{"compound": "amorphous indium-gallium oxide (2:1 In:Ga)", "system": "In atom (bonded to 6 O; 3.22 Å from the defect) at an O vacancy holding two H (charge +2; as one H on metal and a hydroxyl; the missing O was bonded to 2 In and 2 Ga; nearest metals Ga at 1.9 Å, In at 2.2 Å, In at 2.3 Å, Ga at 3.3 Å and Ga at 3.5 Å)", "method": "HSE06 on r2SCAN geometries", "remark": "such values missed their lab check, which had only other elements; a learned potential made the glass", "C_Q (e²qQ/h) of ¹¹⁵In [MHz]": 334}
{"compound": "amorphous indium gallium zinc oxide with an atomic ratio of In:Ga:Zn = 1:2:1", "system": "In atom (bonded to 6 O; 2.70 Å from the defect) at interstitial H (charge -1; as a hydroxyl; nearest metals Zn at 2.3 Å, Ga at 2.6 Å, In at 2.7 Å, In at 2.7 Å and In at 2.8 Å)", "method": "HSE06 on r2SCAN geometries", "remark": "such values missed their lab check, which had only other elements; a learned potential made the glass; metals trap two of the electrons, and in HSE06 such forms are almost never as stable as charge +1; includes a lasting rearrangement of the glass", "C_Q (e²qQ/h) of ¹¹⁵In [MHz]": 232}
{"compound": "amorphous indium gallium zinc oxide with an atomic ratio of In:Ga:Zn = 1:4:1", "system": "In atom (bonded to 6 O; 3.79 Å from the defect) at an O vacancy holding one H (charge +1; as H on metal; the missing O was bonded to 2 Ga; nearest metals Ga at 1.8 Å, Ga at 2.4 Å, Zn at 2.7 Å, Ga at 2.9 Å and Zn at 3.0 Å)", "method": "LAK on r2SCAN geometries", "remark": "such values missed their lab check, which had only other elements; a learned potential made the glass", "C_Q (e²qQ/h) of ¹¹⁵In [MHz]": 98}
{"compound": "amorphous indium-zinc oxide (1:1 In:Zn)", "system": "In atom (bonded to 5 O; 3.80 Å from the defect) at an O vacancy (charge +2; the missing O was bonded to 1 In and 3 Zn; nearest metals In at 1.9 Å, Zn at 2.2 Å, Zn at 2.6 Å, Zn at 3.0 Å and Zn at 3.3 Å)", "method": "r²SCAN", "remark": "such values missed their lab check, which had only other elements; a learned potential made the glass; includes a lasting rearrangement of the glass; the sign means little, as η is near 1", "C_Q (e²qQ/h) of ¹¹⁵In [MHz]": -235, "asymmetry parameter η of the electric field gradient tensor": 0.93}
{"compound": "amorphous indium gallium zinc oxide with an atomic ratio of In:Ga:Zn = 2:3:1", "system": "In atom (bonded to 6 O; 3.92 Å from the defect) at interstitial H (charge +1; as a hydroxyl; nearest metals Ga at 2.4 Å, Ga at 2.6 Å, In at 2.7 Å, Ga at 2.8 Å and Ga at 3.0 Å)", "method": "r²SCAN", "remark": "such values missed their lab check, which had only other elements; a learned potential made the glass", "C_Q (e²qQ/h) of ¹¹⁵In [MHz]": -190, "asymmetry parameter η of the electric field gradient tensor": 0.66}
{"compound": "amorphous In-Zn oxide (In:Zn = 2:1)", "system": "In atom (bonded to 6 O; 3.90 Å from the defect) at interstitial H (charge -1; as H on metal; nearest metals In at 1.8 Å, In at 2.1 Å, In at 2.4 Å, Zn at 3.0 Å and Zn at 3.1 Å)", "method": "LAK on r2SCAN geometries", "remark": "such values missed their lab check, which had only other elements; a learned potential made the glass; usually not the lowest form at this charge; the sign means little, as η is near 1", "C_Q (e²qQ/h) of ¹¹⁵In [MHz]": -187}
{"compound": "amorphous In-Ga oxide (In:Ga = 3:1)", "system": "In atom (bonded to 5 O at 2.05 to 2.24 Å), defect-free, quenched sample 7", "method": "HSE06 on r2SCAN geometries", "remark": "such values missed their lab check, which had only other elements; a learned potential made the glass", "C_Q (e²qQ/h) of ¹¹⁵In [MHz]": -280}
{"compound": "amorphous indium gallium zinc oxide with an atomic ratio of In:Ga:Zn = 10:1:1", "system": "In atom (bonded to 5 O; 2.64 Å from the defect) at interstitial H (charge +1; as a hydroxyl; nearest metals In at 2.6 Å, Ga at 2.7 Å, In at 2.7 Å, In at 3.3 Å and In at 3.4 Å)", "method": "LAK on r2SCAN geometries", "remark": "such values missed their lab check, which had only other elements; a learned potential made the glass; includes a lasting rearrangement of the glass; the sign means little, as η is near 1", "C_Q (e²qQ/h) of ¹¹⁵In [MHz]": 200}
{"compound": "amorphous indium gallium zinc oxide with an atomic ratio of In:Ga:Zn = 3:2:1", "system": "In atom (bonded to 5 O; 2.51 Å from the defect) at interstitial H (charge +1; as a hydroxyl; nearest metals In at 2.3 Å, In at 2.5 Å, In at 2.6 Å, Zn at 2.7 Å and In at 2.8 Å)", "method": "LAK on r2SCAN geometries", "remark": "such values missed their lab check, which had only other elements; a learned potential made the glass", "C_Q (e²qQ/h) of ¹¹⁵In [MHz]": -124}
{"compound": "amorphous indium gallium zinc oxide with an atomic ratio of In:Ga:Zn = 4:1:1", "system": "In atom (bonded to 6 O at 2.13 to 2.35 Å), pristine structure from quench run 7", "method": "HSE06 on r2SCAN geometries", "remark": "such values missed their lab check, which had only other elements; a learned potential made the glass", "C_Q (e²qQ/h) of ¹¹⁵In [MHz]": -128}
{"compound": "amorphous In-Ga-Zn oxide (In:Ga:Zn = 5:1:3)", "system": "In atom (bonded to 5 O; 3.84 Å from the defect) at interstitial H (charge -1; as H on metal; nearest metals Zn at 1.7 Å, Zn at 1.9 Å, In at 2.3 Å, Ga at 2.4 Å and Zn at 3.1 Å)", "method": "LAK on r2SCAN geometries", "remark": "such values missed their lab check, which had only other elements; a learned potential made the glass; usually not the lowest form at this charge", "C_Q (e²qQ/h) of ¹¹⁵In [MHz]": 297}
{"compound": "amorphous InGaZnO4 (cooled at 3 K/ps)", "system": "In atom (bonded to 6 O; 3.58 Å from the defect) at interstitial H (charge +1; as a hydroxyl; nearest metals Ga at 2.3 Å, Ga at 2.6 Å, In at 2.8 Å, Zn at 2.9 Å and In at 3.0 Å)", "method": "r²SCAN", "remark": "such values missed their lab check, which had only other elements; a learned potential made the glass; includes a lasting rearrangement of the glass", "C_Q (e²qQ/h) of ¹¹⁵In [MHz]": 129, "asymmetry parameter η of the electric field gradient tensor": 0.60}
{"compound": "amorphous indium-gallium oxide (1:5 In:Ga)", "system": "In atom (bonded to 5 O at 2.04 to 2.28 Å), pristine structure from quench run 3", "method": "r²SCAN", "remark": "such values missed their lab check, which had only other elements; a learned potential made the glass; the sign means little, as η is near 1", "C_Q (e²qQ/h) of ¹¹⁵In [MHz]": -270, "asymmetry parameter η of the electric field gradient tensor": 0.97}
{"compound": "amorphous In-Ga oxide (In:Ga = 1:1)", "system": "In atom (bonded to 6 O at 2.05 to 2.43 Å) (the lower in coupling of 2 such), defect-free, quenched sample 7", "method": "HSE06 on r2SCAN geometries", "remark": "such values missed their lab check, which had only other elements; a learned potential made the glass", "C_Q (e²qQ/h) of ¹¹⁵In [MHz]": -399}
{"compound": "amorphous indium-zinc oxide (5:1 In:Zn)", "system": "In atom (bonded to 5 O; 3.23 Å from the defect) at an O vacancy holding one H (charge +1; as H on metal; the missing O was bonded to 4 In; nearest metals In at 2.0 Å, In at 2.3 Å, In at 2.5 Å, In at 2.9 Å and Zn at 3.4 Å)", "method": "LAK on r2SCAN geometries", "remark": "such values missed their lab check, which had only other elements; a learned potential made the glass", "C_Q (e²qQ/h) of ¹¹⁵In [MHz]": 174}
{"compound": "amorphous indium gallium zinc oxide with an atomic ratio of In:Ga:Zn = 3:1:1", "system": "In atom (bonded to 5 O; 2.97 Å from the defect) at an O vacancy with one H 3.9 Å away (charge +1; as H on metal; the missing O was bonded to 1 In and 3 Zn; the metals nearest to the vacant site are Zn at 2.0 Å, Zn at 2.1 Å, Zn at 2.4 Å, In at 2.5 Å and In at 3.0 Å)", "method": "HSE06 on r2SCAN geometries", "remark": "such values missed their lab check, which had only other elements; a learned potential made the glass", "C_Q (e²qQ/h) of ¹¹⁵In [MHz]": -181}
{"compound": "amorphous indium gallium zinc oxide with an atomic ratio of In:Ga:Zn = 2:1:3", "system": "In atom (bonded to 4 O at 2.04 to 2.12 Å), pristine structure from quench run 5", "method": "r²SCAN", "remark": "such values missed their lab check, which had only other elements; a learned potential made the glass; the sign means little, as η is near 1", "C_Q (e²qQ/h) of ¹¹⁵In [MHz]": -275, "asymmetry parameter η of the electric field gradient tensor": 0.97}
{"compound": "amorphous indium-zinc oxide (1:2 In:Zn)", "system": "In atom (bonded to 6 O at 2.15 to 2.30 Å), pristine structure from quench run 3", "method": "HSE06 on r2SCAN geometries", "remark": "such values missed their lab check, which had only other elements; a learned potential made the glass", "C_Q (e²qQ/h) of ¹¹⁵In [MHz]": 117}
{"compound": "amorphous In-Zn oxide (In:Zn = 1:3)", "system": "In atom (bonded to 6 O; to 5 O without the defect; 2.43 Å from the defect) at an O vacancy (charge +2; the missing O was bonded to 2 In and 1 Zn; nearest metals In at 2.4 Å, In at 2.4 Å, Zn at 2.7 Å, Zn at 3.0 Å and Zn at 3.4 Å)", "method": "LAK on r2SCAN geometries", "remark": "such values missed their lab check, which had only other elements; a learned potential made the glass", "C_Q (e²qQ/h) of ¹¹⁵In [MHz]": 214}
{"compound": "amorphous indium gallium zinc oxide with an atomic ratio of In:Ga:Zn = 3:1:2", "system": "In atom (bonded to 5 O and 1 H; to 6 O without the defect; 2.28 Å from the defect) at an O vacancy holding two H (charge +2; as one H on metal and a hydroxyl; the missing O was bonded to 4 In; nearest metals In at 2.1 Å, In at 2.3 Å, In at 2.3 Å, In at 2.6 Å and Ga at 3.5 Å)", "method": "r²SCAN", "remark": "such values missed their lab check, which had only other elements; a learned potential made the glass", "C_Q (e²qQ/h) of ¹¹⁵In [MHz]": -147, "asymmetry parameter η of the electric field gradient tensor": 0.87}
{"compound": "amorphous indium gallium zinc oxide with an atomic ratio of In:Ga:Zn = 2:1:2", "system": "In atom (bonded to 5 O; 3.65 Å from the defect) at an O vacancy with one H 3.2 Å away (charge -1; as H on metal; the missing O was bonded to 1 In, 1 Ga and 2 Zn; the metals nearest to the vacant site are Ga at 1.5 Å, In at 1.9 Å, Zn at 2.2 Å, In at 3.0 Å and In at 3.6 Å)", "method": "r²SCAN", "remark": "such values missed their lab check, which had only other elements; a learned potential made the glass; metals trap two of the electrons, and in HSE06 such forms are almost never as stable as charge +1", "C_Q (e²qQ/h) of ¹¹⁵In [MHz]": 258, "asymmetry parameter η of the electric field gradient tensor": 0.26}
{"compound": "amorphous In-Ga-Zn oxide (In:Ga:Zn = 5:1:6)", "system": "In atom (bonded to 6 O; 2.65 Å from the defect) at interstitial H (charge +1; as a hydroxyl; nearest metals In at 2.6 Å, Zn at 2.7 Å, In at 2.8 Å, In at 2.8 Å and Ga at 2.9 Å)", "method": "HSE06 on r2SCAN geometries", "remark": "such values missed their lab check, which had only other elements; a learned potential made the glass", "C_Q (e²qQ/h) of ¹¹⁵In [MHz]": -342}